[HSE06-D3//r²SCAN+rVV10] HF adsorbed at the bare (110) facet of In0.5Ga0.5As, undissociated, 0.69 molecules/nm² (remark: the same calculation in r2SCAN+rVV10 missed its lab check; the alloy is an ordered stand-in): E_ad (negative values indicate attraction to the surface) = -0.55 eV
[RPBE-D3//r²SCAN+rVV10] Si(nPr)Cl3 adsorbed on Si(100)-(2×1), with one H on each dimer atom, coverage 0.85 per nm², intact (remark: not checked against measurements): E_ad (negative values indicate attraction to the surface) = -0.41 eV
[rev-vdW-DF2//r²SCAN+rVV10] butanal adsorbed on α-cristobalite SiO2(101) with 2.4 OSiMe3 and 2.4 OH per nm², coverage 0.61 per nm², intact (remark: not checked against measurements; distant slab atoms move, so it may depend on the cell's size; one of several forms of this termination; at best metastable, as a reacted form is lower in r2SCAN+rVV10): E_ad (negative values indicate attraction to the surface) = -0.69 eV
[rev-vdW-DF2] Cl adsorbed on the Si-terminated (112) surface of tetragonal MoSi2 with 9.7 preadsorbed O atoms per nm², cell cross-section 1.24 nm^2 (remark: this method missed its lab check on clean surfaces; the surface itself rearranges; the layer rearranges into a lower form than its reference; the layer has a lower arrangement that the search missed; the search may have missed a lower arrangement of the layer; may include a further rebuilding of the surface): adsorption energy, with more negative values meaning stronger binding = -3.70 eV, shift in adsorption energy vs. the clean surface (positive if weaker) = 0.07 eV
[optB88-vdW//rev-vdW-DF2] F adatom on the Mo(321) surface with an initial F areal density of 7.2 nm⁻², cell cross-section 1.11 nm^2 (remark: the same calculation in rev-vdW-DF2 missed its lab check on clean surfaces): adsorption energy, with more negative values meaning stronger binding = -5.19 eV, shift in adsorption energy vs. the clean surface (positive if weaker) = 0.60 eV
[HSE06-D3//r²SCAN+rVV10] SiH4 adsorbed on the clean anatase TiO2(001) surface, undissociated, 0.78 molecules/nm² (remark: not checked against measurements; the real surface's reconstruction is left out; at best metastable, as a reacted form is lower in r2SCAN+rVV10): E_ad (negative values indicate attraction to the surface) = -1.41 eV
[HSE06-D3//r²SCAN+rVV10] atomic H adsorbed on fluorinated α-Al2O3(1-102), with 8.2 terminal F and 8.2 bridging F per nm², coverage 0.82 per nm² (remark: not checked against measurements; the surface is metastable, as it has a lower form): E_ad (negative values indicate attraction to the surface) = -0.02 eV, energy of adsorption from half an isolated H2 molecule = 2.25 eV
[RPBE-D3//r²SCAN+rVV10] adsorbed H2 on β-Si3N4(0001) with surface densities of 6.0 nm⁻² OH and 6.0 nm⁻² NH, undissociated, 0.67 molecules/nm² (remark: not checked against measurements; the surface is metastable, as it has a lower form): E_ad (negative values indicate attraction to the surface) = -0.09 eV
[RPBE-D3//r²SCAN+rVV10] BCl3 adsorbed on a free monolayer of WS2, coverage 0.72 per nm², intact (remark: not checked against measurements): E_ad (negative values indicate attraction to the surface) = -0.39 eV
[rev-vdW-DF2] Cl* on Ru(0001) with 11.8 pre-adsorbed O* per nm², cell cross-section 1.02 nm^2 (remark: this method missed its lab check on clean surfaces): adsorption energy, with more negative values meaning stronger binding = -2.90 eV, shift in adsorption energy vs. the clean surface (positive if weaker) = 1.13 eV
[rev-vdW-DF2] PF3 adsorbed on the Ir(111) surface (remark: this method missed its lab check): adsorption energy, with more negative values meaning stronger binding = -1.96 eV, E_form (ref. HF(g), PH3(g), H2(g)) = -3.36 eV
[rev-vdW-DF2//r²SCAN+rVV10] CF3COOH adsorbed on the hydroxylated monoclinic ZrO2 (-111) surface (4.5 bridging OH/nm²), undissociated, 0.75 molecules/nm² (remark: not checked against measurements; at best metastable, as a reacted form is lower in r2SCAN+rVV10; a bond of the surface opens): E_ad (negative values indicate attraction to the surface) = -1.19 eV
[optB88-vdW//rev-vdW-DF2] H2 adsorbate on IrSi(011) with Si termination, indexed with axes b < a < c (remark: the same calculation in rev-vdW-DF2 missed its lab check): adsorption energy, with more negative values meaning stronger binding = -0.07 eV
[rev-vdW-DF2] TiBr4 adsorbed on bare Rh(111), coverage 1.01 per nm², intact (remark: the same calculation in r2SCAN+rVV10 missed its lab check; partly dissociated, with a bond stretched by over 18%): E_ad (negative values indicate attraction to the surface) = -3.29 eV
[rev-vdW-DF2//r²SCAN+rVV10] ZnEt2 adsorbed on hydroxylated monoclinic HfO2(-111), with 2.3 terminal OH and 2.3 bridging OH per nm², undissociated, 0.76 molecules/nm² (remark: not checked against measurements): E_ad (negative values indicate attraction to the surface) = -1.03 eV
[rev-vdW-DF2] CH3CHCH2 on Ru/Si-terminated RuSi(110) (CsCl prototype) (remark: this method missed its lab check): adsorption energy, with more negative values meaning stronger binding = -0.93 eV, formation energy relative to CH4(g) and H2(g) = 1.90 eV